Computed values

Q: What does transition-state theory on HSE06-D3(BJ)//r²SCAN+rVV10 give for the etch step (*O)3SiF + HCOOH(g) → (*O)2SiF(OCHO) + *OH (HCOOH breaking the Si-O back bond) on α-cristobalite SiO2(101) with 4.9 single silanols per nm² (1.63 nm² cell) (remark: r2SCAN+rVV10 missed its lab check on barriers)?
A: The log10 of the rate of passage through the TS in s⁻¹ per free site from the gas-phase reactant at 1 Torr and 25 °C is -12.8, the log10 of the rate of passage through the TS in s⁻¹ per free site from the gas-phase reactant at 1 Torr and 250 °C is -6.8, the log10 of the rate of passage through the TS in s⁻¹ per free site from the gas-phase reactant at 1 Torr and 600 °C is -3.4, the log₁₀ of the surface reaction rate constant k (s⁻¹) from the adsorbed state at 25 °C is -12.2, the log₁₀ of the surface reaction rate constant k (s⁻¹) from the adsorbed state at 250 °C is -1.6 and the log₁₀ of the surface reaction rate constant k (s⁻¹) from the adsorbed state at 600 °C is 4.0.

Q: What does transition-state theory on r²SCAN+rVV10 give for the reaction Ge2H6(g) + Cl* → GeH3* + GeH3Cl(g) (exchange with a surface group; the two bonds swap partners) at a surface Si atom on Si(001)-2x1:Cl (surface cell area 2.36 nm²) (remark: not checked against measurements)?
A: The log rate (base 10, s⁻¹ per free site) with the gas at 1 Torr as the initial state, at 400 °C is -15.5, the log rate (base 10, s⁻¹ per free site) with the gas at 1 Torr as the initial state, at 600 °C is -11.5, the log rate (base 10, s⁻¹ per free site) with the gas at 1 Torr as the initial state, at 800 °C is -9.0, the log rate (base 10, s⁻¹ per free site) with the gas at 1 Torr as the initial state, at 1000 °C is -7.3 and the log10 k (s⁻¹) for barrier crossing from the adsorbed state, 400 °C is -6.5.